monoclinic HfO₂, Cuᵢ–C_O complex, charge 0, spin 1/2, on the O site with 4 Hf at a mean 2.20 Å, about C1 symmetry, nucleus: O with 3 Hf at 2.04 to 2.14 Å, 2.65 Å from the atom with the most spin | PBEsol on HSE06 geometries | ¹⁷O isotropic hyperfine coupling constant: -7.70 MHz | A_dip(¹⁷O) (A∥ = A_iso + 2A_dip): -5.71 MHz | ¹⁷O quadrupole coupling constant: 0.67 MHz | Voronoi atomic spin population ρ: 0.037 electrons